Compound	Case	Theory	Remark	E_LUMO − E_vac of the slab (after the step, any gaseous product desorbed) [eV]
Si(110), with one H on each top Si atom	etch step (*Si)(*SiH)SiF2 → the surface without it + SiF2(g) (SiF2 leaving; once the site has reacted with 1 HF), 1.25 nm² cell	r²SCAN+rVV10	its k-points omit Γ, so the gap may be too wide	-3.47
α-cristobalite SiO2(101) with 4.9 single silanols per nm²	etch step (*O)SiF3 + NH3(g) → *OH + SiF3(NH2)(g) (NH3 breaking the last Si-O back bond; once the site has reacted with 2 HF), 1.63 nm² cell	HSE06-D3(BJ)//r²SCAN+rVV10	-	-1.28